Ti8Al2CN5 (P-3m1), Ga substituting for Al, 25% Ga; r2SCAN; lattice constant a 2.994 Å; lattice constant c 23.34 Å; mean distance from the doped site to its 12 nearest neighbours 2.881 Å; change in volume per atom -0.206 %
MgPt2SrZn (I-4m2), neutral Zn_Pt, 25 atoms per supercell; optB88-vdW; density of states within about 0.4 eV of the Fermi level 0.383 states/eV per atom
UIn3 (Pm-3m); PBEsol; density of states within about 0.4 eV of the Fermi level 1.479 states/eV per atom; largest spin moment on one atom 2.409 μB; vs experiment: ordered moment = 1 μB (AuCu3 type, for U, neutron diffraction or Mössbauer)
HfNSc (P3m1); r2SCAN; formation energy -1.36 eV/atom
Al4Cu3La2Zn (P-4m2), neutral V_Al (site 3 of 3), 30 atoms per supercell; HSE06; density of states within about 0.4 eV of the Fermi level 0.501 states/eV per atom
Au2Cu (I4/mmm), (001) slab, film thickness 22.9 Å; TASK; computed band gap 0.00 eV
BeZnTe2 (Pna21), (010) surface, 8.2 Å film; r2SCAN; surface energy 0.32 J/m2
C15 Cr2Ti, As_Cr, 1 out of 16; LDA (remark: doubtful: it includes the strain energy of another functional's geometry); substitution energy -1.10 eV
Bi2HgSn2 (P-1), (100) slab, film thickness 17.6 Å; SCAN+rVV10; density of states within about 0.2 eV of the Fermi level 0.467 states/eV per atom
GaGe2Ni2 (Pmmn), (100) slab, film thickness 8.0 Å; HSE06 (remark: doubtful); work function 4.65 eV
HfS8V2Zr (C2/m), 2D form, N = 2 layers; r2SCAN+D3(BJ); cleavage energy 0.37 J/m2
NbTa2Te4 (Pm); OFR2 (remark: doubtful: it includes the strain energy of another functional's geometry); formation energy -0.40 eV/atom
Ag2GeSr2 (C2/c), (010) slab, film thickness 6.0 Å; HSEsol; density of states within about 0.2 eV of the Fermi level 0.552 states/eV per atom
AsHfSbZr (P-3m1), (11-20) slab, film thickness 7.7 Å; HSE06; density of states within about 0.2 eV of the Fermi level 0.529 states/eV per atom
NiSi2Sr, thin film exposing the (11-20) face, around 10 Å in thickness, indices relative to the ordered structure's axes, outermost Ni exchanged for Ir; HSEsol; density of states within about 0.2 eV of the Fermi level 0.337 states/eV per atom
FePdPt4 (P4/mmm); LDA; density of states within about 0.2 eV of the Fermi level 1.369 states/eV per atom; spin polarisation near the Fermi level 8.01 %; largest spin moment on one atom 2.731 μB
NbMnAs (P-62m); r2SCAN (remark: not the ground state; doubtful); formation energy -0.47 eV/atom
CuAlTiS4 (Imma), neutral Ti interstitial, 28-atom cell; PBEsol; density of states within about 0.4 eV of the Fermi level 0.423 states/eV per atom
Mn2SiW (Fm-3m); BEEF-vdW; density of states within about 0.4 eV of the Fermi level 0.480 states/eV per atom
LuAlTa2O8 (P2); r2SCAN (remark: doubtful: the cell and its end members may not have kept one structure); energy of mixing from LuTaO4 and AlTaO4 in the P2/c structure 58.25 meV/atom
AsIn2P (P3m1), Te_P (site 3 of 4), 1 out of 12; OFR2 (remark: doubtful: it includes the strain energy of another functional's geometry); substitution energy 0.65 eV
InSbSe (Pm), 2D form, 1 monolayer; r2SCAN+rVV10 (remark: doubtful); ionization energy 5.45 eV
TaPd5Al (P4/mmm), neutral Al vacancy, 28-atom cell; PBEsol; density of states within about 0.4 eV of the Fermi level 0.217 states/eV per atom
ClSbSe (R-3m), 2D form, N = 5 layers; HSE12+SOC; mean electron effective mass 0.20 m_e